First-principles data

the B₂Fe₅Si (103) surface in I4/mcm was studied in r2SCAN, where its γ_surf equals 2.5 J/m². Within r2SCAN, Sc₃SiTe₂ in C2/m is found to have a heat of formation of -1.2 eV/atom. the Al₃C₄Zr₂ (0001) surface in P6₃/mmc was studied in r2SCAN, where its γ_surf equals 1.7 J/m². LaPdP in P63/mmc was studied in r2SCAN, where its density equals 7.24 g cm⁻³, its decomposition energy (negative if stable) equals -82 meV per atom, its cohesive energy of the solid equals 5.25 eV/atom and its DOS at the Fermi level equals 0.16 per eV per atom.